DFT results

* gaseous MoMeCl5, name: pentachloro(methyl)molybdenum: binary-encounter-Bethe (BEB) theory on Hartree-Fock orbitals with an ωB97M-V threshold (remark: not checked against measurements; Hartree-Fock's electronic state may differ from DFT's) total electron-impact ionization cross section at 70 eV 21.7 Å², total electron-impact ionization cross section at 100 eV 21.1 Å², total electron-impact ionization cross section at 200 eV 16.6 Å², total electron-impact ionization cross section at 500 eV 9.63 Å², total electron-impact ionization cross section at 1000 eV 5.81 Å²
* gaseous GaCl2(NMe2), name: dichloro(dimethylamido)gallium: binary-encounter-Bethe (BEB) theory on Hartree-Fock orbitals with an ωB97M-V threshold (remark: not checked against measurements) total electron-impact ionization cross section at 70 eV 15.9 Å², total electron-impact ionization cross section at 100 eV 15.6 Å², total electron-impact ionization cross section at 200 eV 12.5 Å², total electron-impact ionization cross section at 500 eV 7.53 Å², total electron-impact ionization cross section at 1000 eV 4.65 Å²
* gaseous Rh(PF3), name: (trifluorophosphine)rhodium: binary-encounter-Bethe (BEB) theory on Hartree-Fock orbitals with an ωB97M-V threshold (remark: not checked against measurements; Hartree-Fock's electronic state may differ from DFT's) total electron-impact ionization cross section at 70 eV 10.6 Å², total electron-impact ionization cross section at 100 eV 11.0 Å², total electron-impact ionization cross section at 200 eV 9.57 Å², total electron-impact ionization cross section at 500 eV 6.11 Å², total electron-impact ionization cross section at 1000 eV 3.84 Å²
* gaseous B(NHMe)3, name: tris(methylamino)borane: binary-encounter-Bethe (BEB) theory on Hartree-Fock orbitals with an ωB97M-V threshold (remark: not checked against measurements) total electron-impact ionization cross section at 70 eV 17.6 Å², total electron-impact ionization cross section at 100 eV 17.2 Å², total electron-impact ionization cross section at 200 eV 13.8 Å², total electron-impact ionization cross section at 500 eV 8.11 Å², total electron-impact ionization cross section at 1000 eV 4.92 Å²
* gaseous GeH3(OtBu), name: (tert-butoxy)germane: binary-encounter-Bethe (BEB) theory on Hartree-Fock orbitals with an ωB97M-V threshold (remark: not checked against measurements) total electron-impact ionization cross section at 70 eV 16.0 Å², total electron-impact ionization cross section at 100 eV 15.7 Å², total electron-impact ionization cross section at 200 eV 12.5 Å², total electron-impact ionization cross section at 500 eV 7.31 Å², total electron-impact ionization cross section at 1000 eV 4.42 Å²
* gaseous SiMe(CF3), name: methyl(trifluoromethyl)silicon: binary-encounter-Bethe (BEB) theory on Hartree-Fock orbitals with an ωB97M-V threshold (remark: not checked against measurements) total electron-impact ionization cross section at 70 eV 9.76 Å², total electron-impact ionization cross section at 100 eV 9.91 Å², total electron-impact ionization cross section at 200 eV 8.42 Å², total electron-impact ionization cross section at 500 eV 5.26 Å², total electron-impact ionization cross section at 1000 eV 3.28 Å²
* gaseous SiF3(NMe2), name: (dimethylamino)trifluorosilane: binary-encounter-Bethe (BEB) theory on Hartree-Fock orbitals with an ωB97M-V threshold (remark: not checked against measurements) total electron-impact ionization cross section at 70 eV 11.4 Å², total electron-impact ionization cross section at 100 eV 11.8 Å², total electron-impact ionization cross section at 200 eV 10.2 Å², total electron-impact ionization cross section at 500 eV 6.38 Å², total electron-impact ionization cross section at 1000 eV 3.98 Å²
* gaseous IrOI, name: iodooxoiridium: binary-encounter-Bethe (BEB) theory on Hartree-Fock orbitals with an ωB97M-V threshold (remark: not checked against measurements; its ionization threshold is unsure; Hartree-Fock's electronic state may differ from DFT's; a ground state's spin is unsure; spin-contaminated) total electron-impact ionization cross section at 70 eV 11.0 Å², total electron-impact ionization cross section at 100 eV 10.7 Å², total electron-impact ionization cross section at 200 eV 8.47 Å², total electron-impact ionization cross section at 500 eV 5.01 Å², total electron-impact ionization cross section at 1000 eV 3.05 Å²
* gaseous SeMe(NCO), name: (isocyanato)(methyl)selenium: binary-encounter-Bethe (BEB) theory on Hartree-Fock orbitals with an ωB97M-V threshold (remark: not checked against measurements) total electron-impact ionization cross section at 70 eV 10.7 Å², total electron-impact ionization cross section at 100 eV 10.5 Å², total electron-impact ionization cross section at 200 eV 8.43 Å², total electron-impact ionization cross section at 500 eV 5.00 Å², total electron-impact ionization cross section at 1000 eV 3.05 Å²
* gaseous VO(OH), name: hydroxooxovanadium: binary-encounter-Bethe (BEB) theory on Hartree-Fock orbitals with an ωB97M-V threshold (remark: not checked against measurements; Hartree-Fock's electronic state may differ from DFT's) total electron-impact ionization cross section at 70 eV 6.92 Å², total electron-impact ionization cross section at 100 eV 7.06 Å², total electron-impact ionization cross section at 200 eV 6.10 Å², total electron-impact ionization cross section at 500 eV 3.86 Å², total electron-impact ionization cross section at 1000 eV 2.41 Å²
* gaseous MoO2S, name: dioxosulfidomolybdenum: binary-encounter-Bethe (BEB) theory on Hartree-Fock orbitals with an ωB97M-V threshold (remark: not checked against measurements; Hartree-Fock's electronic state may differ from DFT's) total electron-impact ionization cross section at 70 eV 9.99 Å², total electron-impact ionization cross section at 100 eV 9.89 Å², total electron-impact ionization cross section at 200 eV 8.10 Å², total electron-impact ionization cross section at 500 eV 4.90 Å², total electron-impact ionization cross section at 1000 eV 3.01 Å²
* gaseous Hf(OMe)4(PH3), name: tetramethoxo(phosphine)hafnium: binary-encounter-Bethe (BEB) theory on Hartree-Fock orbitals with an ωB97M-V threshold (remark: not checked against measurements; Hartree-Fock's electronic state may differ from DFT's) total electron-impact ionization cross section at 70 eV 25.3 Å², total electron-impact ionization cross section at 100 eV 25.2 Å², total electron-impact ionization cross section at 200 eV 20.6 Å², total electron-impact ionization cross section at 500 eV 12.4 Å², total electron-impact ionization cross section at 1000 eV 7.56 Å²
* gaseous Rh(PF3)3, name: tris(trifluorophosphine)rhodium: binary-encounter-Bethe (BEB) theory on Hartree-Fock orbitals with an ωB97M-V threshold (remark: not checked against measurements; Hartree-Fock's electronic state may differ from DFT's) total electron-impact ionization cross section at 70 eV 18.1 Å², total electron-impact ionization cross section at 100 eV 19.4 Å², total electron-impact ionization cross section at 200 eV 17.7 Å², total electron-impact ionization cross section at 500 eV 11.6 Å², total electron-impact ionization cross section at 1000 eV 7.38 Å²
* gaseous PtI, name: platinum monoiodide: binary-encounter-Bethe (BEB) theory on Hartree-Fock orbitals with an ωB97M-V threshold (remark: not checked against measurements; its ionization threshold is unsure; Hartree-Fock's electronic state may differ from DFT's) total electron-impact ionization cross section at 70 eV 12.0 Å², total electron-impact ionization cross section at 100 eV 11.3 Å², total electron-impact ionization cross section at 200 eV 8.63 Å², total electron-impact ionization cross section at 500 eV 4.97 Å², total electron-impact ionization cross section at 1000 eV 2.99 Å²
* gaseous TiH3, name: titanium trihydride: binary-encounter-Bethe (BEB) theory on Hartree-Fock orbitals with an ωB97M-V threshold (remark: not checked against measurements; Hartree-Fock's electronic state may differ from DFT's; may be too high, from the shift of the highest orbital) total electron-impact ionization cross section at 70 eV 6.97 Å², total electron-impact ionization cross section at 100 eV 6.44 Å², total electron-impact ionization cross section at 200 eV 4.83 Å², total electron-impact ionization cross section at 500 eV 2.75 Å², total electron-impact ionization cross section at 1000 eV 1.65 Å²
* gaseous SiI(OMe)3, name: iodotrimethoxysilane: binary-encounter-Bethe (BEB) theory on Hartree-Fock orbitals with an ωB97M-V threshold (remark: not checked against measurements) total electron-impact ionization cross section at 70 eV 19.6 Å², total electron-impact ionization cross section at 100 eV 19.2 Å², total electron-impact ionization cross section at 200 eV 15.4 Å², total electron-impact ionization cross section at 500 eV 9.12 Å², total electron-impact ionization cross section at 1000 eV 5.55 Å²